With r²SCAN, we obtain for an O atom (bonded to 1 In and 2 Ga at 1.81 to 2.20 Å) in amorphous InGaZnO4 of low density (5.24 g/cm³) (defect-free, quenched sample 3) (remark: such values missed their lab check; a learned potential made the glass; the sign means little, as η is near 1) a ¹⁷O quadrupole coupling constant (C_Q) of 4.73 MHz and a η<sub>Q</sub> of 0.90.
Calculations on an O atom (bonded to 2 In and 1 Zn; 2.87 Å from the defect) at interstitial H (charge +1; as a hydroxyl; nearest metals Zn at 2.5 Å, Ga at 2.5 Å, In at 2.6 Å, Ga at 2.7 Å and In at 2.8 Å) in amorphous multicomponent oxide with In, Ga and Zn cations in a mole ratio of 2:1:1 with HSE06 on r2SCAN geometries (remark: such values missed their lab check; a learned potential made the glass) yield a ¹⁷O quadrupole coupling constant (C_Q) of 5.37 MHz.